Computed values

orthorhombic MgGeN2 (space group Pna21), (110) surface, ending in MgN over Mg
functional: r2SCAN
surface energy γ: 2.37 J/m^2

ammonium tetrafluoroaluminate (NH₄AlF₄) (space group P4₂/mbc, tetragonal), (001) facet, outermost layer half a layer of H, subsurface half a layer of N, half a layer of H and F, from the bulk band edges
functional: HSE06
ionization potential: 7.48 eV

BaSbO₄B (space group Pnma, orthorhombic), Si_B
functional: r2SCAN with HSE06 band edges
zero-phonon line energy E_ZPL for capture of a hole by the defect with charge 0: 2.66 eV
lattice reorganization energy λ (h⁺ capture, initial q = 0): 1.73 eV
average phonon energy for hole capture in charge state 0: 37 meV
ΔEb (classical, nonradiative hole capture, q = 0): 0.12 eV
Eem (radiative h⁺ capture, initial charge 0): 0.92 eV
luminescence band width at 300 K for capture of a hole by the defect with charge 0: 0.76 eV

IrSrO₄(102) slab (space group Pbcm, orthorhombic), outermost layer O, subsurface O and O
functional: r2SCAN
WF: 5.28 eV

Sn₂NiCa(010) slab (space group Cmcm, orthorhombic), outermost layer Ca, subsurface 2 Sn
functional: r2SCAN
WF: 2.87 eV

RhNb(100) slab (space group P4/mmm, tetragonal), outermost layer Nb, subsurface Rh
functional: r2SCAN
WF: 3.74 eV

4H-carborundum (space group P6₃mc, hexagonal), V_Si–N_C
functional: HSE06
remark: N_C–v_Si can rearrange into a lower defect; v_Si can rearrange into a lower defect
binding energy ((N_C-V_Si)[+] formed from N_C[+] + V_Si[0], energy released on pairing): 0.48 eV
binding energy ((N_C-V_Si)[0] formed from N_C[+] + V_Si[-], energy released on pairing): 1.75 eV
binding energy ((N_C-V_Si)[-] formed from N_C[+] + V_Si[2-], energy released on pairing): 2.72 eV
binding energy ((N_C-V_Si)[2-] formed from N_C[+] + V_Si[3-], energy released on pairing): 3.10 eV

Nb4Ni2N (space group Fd-3m), dilute Cu solute
functional: r2SCAN
remark: it replaces Ni
enthalpy of solution at saturation: -0.19 eV
ΔV: 0.8 Å³ per solute atom

NiAs-type scandium monotelluride, neutral V_Te, Te-rich chemical potentials
functional: r2SCAN+rVV10
defect formation enthalpy ΔHf: 4.45 eV

In₂Sr₄N(101) slab (space group I4₁/amd, tetragonal), outermost layer Sr, subsurface SrN, Sr and In
functional: r2SCAN
outward relaxation of surface Sr atoms relative to the slab center: -0.04 Å

silver subfluoride (Ag2F) (space group P-3m1), neutral Ag vacancy, Ag-rich
functional: r2SCAN
defect formation enthalpy ΔHf: 0.68 eV

Ga₃In₇(011̄) slab (space group P1̄, triclinic), outermost layer In, subsurface In and Ga and, on the other side, outermost layer In, subsurface Ga
functional: r2SCAN
mean specific surface energy: 0.50 J/m^2
directionally averaged mean tensile surface stress f: 0.9 N/m

Sn₈Co₂Sr(001) slab (space group Cccm, orthorhombic), outermost layer half a layer of Sr₂Sn₂, subsurface Sn
functional: r2SCAN
outward relaxation of surface Sr atoms relative to the slab center: -0.51 Å
outward relaxation of surface Sn atoms relative to the slab center: -0.57 Å

Mo₃MgS₄ (space group P1̄, triclinic)
functional: r2SCAN
computed Eg: 1.34 eV

Mo₀.₇₅Pt₀.₂₅S₂ (space group R3m, rhombohedral), random alloy
functional: r2SCAN+rVV10
remark: The cell didn't keep the structure that is given, since its atoms lie 0.32 Å (rms) from their sites, so its values are those of a distorted form
cell volume per atom: 19.2 A^3/atom

ε-Ag3Sn (space group Pmmn), dilute Sb solute
functional: r2SCAN
remark: it replaces Sn
enthalpy of solution at saturation: 0.14 eV
ΔV: 2.5 Å³ per solute atom

Bi₂Ba₂O₇ (space group Imma, orthorhombic), K_Ba, Wyckoff 4c, x = 0.25, y = 0.25, z = 0.25, at equilibrium with the competing phases the host would decompose into
functional: r2SCAN with HSE06 band edges
remark: further charges may be stable
energy of formation for net charge +1 with the electron chemical potential at the VBM: 1.07 eV
energy of formation for net charge -1 with the electron chemical potential at the VBM: 2.24 eV

baddeleyite-type hafnium dioxide, Fᵢ–Sn_Hf
functional: HSE06
remark: Sn_Hf–F_i(+1) can rearrange into a lower defect; Sn_Hf–F_i(+1) is lower with its parts further apart; Sn_Hf–F_i can rearrange into a lower defect; F_i(+1) can rearrange into a lower defect; F_i can rearrange into a lower defect
binding energy ((Sn_Hf-Fᵢ)[+] formed from Sn_Hf[0] + Fᵢ[+], energy released on pairing): 0.05 eV

GaScBr₄ (space group C2/m, monoclinic)
functional: r2SCAN+rVV10
electron affinity of an isolated layer: 4.45 eV
layer thickness d (between outermost atomic centres): 3.08 Å
interlayer distance in the bulk crystal: 6.08 Å
shortest interlayer contact: 3.74 Å

Bi₂BaB₄O₁₀ (space group P2₁/c, monoclinic), Bi_Ba
functional: DD-RSH-CAM
remark: further charges may be stable
(+/0) thermodynamic transition level above the valence band edge: 3.91 eV
donor ionization energy (+/0): 1.98 eV

RuSr₂O₅(001) slab (space group Pnma, orthorhombic), outermost layer Sr, subsurface O, from the bulk band edges
functional: HSE06
EA: 2.89 eV

Cu2CdSiS4 (space group I-42m), (001) surface, ending in half a plane of Cu over 2 S
functional: r2SCAN
direction-averaged surface stress (tensile positive): -0.1 N/m

CuBSSe (space group I4̄2d, tetragonal), random alloy
functional: r2SCAN
E_form: -0.30 eV atom⁻¹

Ca₃SeS₂ (space group P3̄m1, trigonal), Sᵢ, in the growth regime where the defect forms most readily
functional: r2SCAN with HSE06 band edges
remark: further charges may be stable
formation energy with the Fermi level at midgap: 1.94 eV

distrontium copper trioxide (Sr₂CuO₃) (space group Immm, orthorhombic), (101) facet, outermost layer Sr, subsurface O
functional: r2SCAN
remark: The ionisation energy lies outside the usual range, so it may be wrong
lowest empty surface level below the bottom of the conduction band: 0.27 eV
direction-averaged surface stress (tensile positive): 0.3 N/m

CsErCdTe3 (space group Cmcm), Fe incorporated on the Er sublattice
functional: r2SCAN+rVV10 with HSE06 band edges
PL FWHM (300 K, electron capture, initial charge 0): 0.27 eV

diamond cubic elemental silicon (space group Fd3̄m, cubic), Clᵢ–Sb_Si
functional: HSE06
remark: Sb_Si–Cl_i(+2) is lower with its parts further apart
metastable (2+/+) thermodynamic transition level above the valence band edge: 0.70 eV
metastable (2+/+) thermodynamic transition level below the conduction band edge: 0.44 eV

magnesium carbodiimide (MgCN₂) (space group R3̄m, rhombohedral), V_N
functional: DD-RSH-CAM
(+/0) thermodynamic transition level above the valence band edge: 5.09 eV
donor ionization energy (+/0): 1.65 eV

potassium beryllium phosphate (KBePO₄) (space group Pna2₁, orthorhombic), V_O, Wyckoff 4a (0.01, 0.59, 0.01), at the chemical potential limit that most favors the defect
functional: r2SCAN with HSE06 band edges
remark: further charges may be stable; From another starting structure this defect rearranged the whole cell, so a lower form exists, its energies are upper limits, and its levels may be wrong
energy of formation for net charge +2 with the electron chemical potential at the VBM: -3.31 eV
energy of formation for net charge +1 with the electron chemical potential at the VBM: -1.57 eV
energy of formation for net charge 0 with the electron chemical potential at the VBM: 1.26 eV

TaNbC2 (space group R-3m), (10-14) surface, ending in TaNbC2 over TaNbC2
functional: r2SCAN
direction-averaged surface stress (tensile positive): 3.1 N/m

caesium hexafluoroantimonate (CsSbF₆) (space group R3̄, rhombohedral), Si_Sb
functional: HSE06
(+/0) thermodynamic transition level above the valence band edge: 2.09 eV
donor ionization energy (+/0): 5.76 eV
acceptor ionization energy (0/-): 2.89 eV
(0/-) thermodynamic transition level below the conduction band edge: 4.97 eV

SnNiEr(001) slab (space group Pnma, orthorhombic), outermost layer Er, subsurface NiSn
functional: r2SCAN
direction-averaged surface stress (tensile positive): 2.0 N/m